Simulation summary

According to PET-OMAD-S (machine-learned potential), Ruddlesden-Popper Sr2ZrO4 has a lowest optical phonon frequency at Γ (imaginary shown as negative) of -41.58 cm-1. At the PET-MAD-S 1.6 (machine-learned potential) level, Al6P2As3Sb (Cm) (uniaxially strained by -0.8% along [001]) shows a lowest optical phonon frequency at Γ (imaginary shown as negative) of 77.09 cm-1. According to rigid-ion Morse (force field), SiZrO4 (I-4m2) (ε_biax = -3.6% in the (001) plane) (remark: doubtful: it relaxed to a cell whose proportions differ from the given one's by over 8%) has a lowest optical phonon frequency at Γ (imaginary shown as negative) of 117.4 cm-1. According to DFT-LDA, GeSiO4 (Cmmm) has a lowest optical phonon frequency at Γ (imaginary shown as negative) of 175.6 cm-1. At the DFT (PBE) level, NiSi2 (Fm-3m) (-3% uniaxial strain along [001]) shows a lowest optical phonon frequency at Γ (imaginary shown as negative) of 295.2 cm-1. At the PET-OMAD-S (machine-learned potential) level, ZrNbSi2 (zirconium niobium silicide) (Pmmm) shows a lowest optical phonon frequency at Γ (imaginary shown as negative) of -86.69 cm-1. According to DFT (PBEsol), HfSiO4 (C2/m) has a lowest optical phonon frequency at Γ (imaginary shown as negative) of -106.3 cm-1. According to SevenNet-0 (machine-learned potential), SnSi3 (tin silicide) (P-4m2) (biaxially strained by +2% in the (110) plane, cell otherwise fixed) has a lowest optical phonon frequency at Γ (imaginary shown as negative) of 123.1 cm-1. According to SevenNet-0 (machine-learned potential), TaWMoN3 (tantalum tungsten molybdenum nitride) (R3) has a lowest optical phonon frequency at Γ (imaginary shown as negative) of 96.32 cm-1. According to DFT (r2SCAN), hcp Hf has a lowest optical phonon frequency at Γ (imaginary shown as negative) of 87.49 cm-1. At the DFT (r2SCAN) level, intermetallic TiW (Cmmm) (uniaxially strained by -3% along [010]) shows a lowest optical phonon frequency at Γ (imaginary shown as negative) of 151.5 cm-1. At the SevenNet-l3i5 (machine-learned potential) level, intermetallic VMn2 (P63/mmc) shows a lowest optical phonon frequency at Γ (imaginary shown as negative) of 99.64 cm-1. At the DFT (PBE) level, MgZn3O4 (magnesium zinc oxide) (P3m1) (ε_biax = -2.4% in the (0001) plane) shows a lowest optical phonon frequency at Γ (imaginary shown as negative) of 72.74 cm-1. According to DFT (PBEsol), Co2GeSi (P21) (uniaxially strained by -1.2% along [001]) has a lowest optical phonon frequency at Γ (imaginary shown as negative) of 122.1 cm-1. At the MACE-MPA-0 (machine-learned potential) level, rhombohedral Ba2BiSbO6 (ε_biax = +0.8% in the (10-10) plane) shows a lowest optical phonon frequency at Γ (imaginary shown as negative) of 42.92 cm-1. At the MACE-MPA-0 (machine-learned potential) level, EuSrTi2O6 (europium strontium titanium oxide) (I-42m) shows a lowest optical phonon frequency at Γ (imaginary shown as negative) of -42.09 cm-1.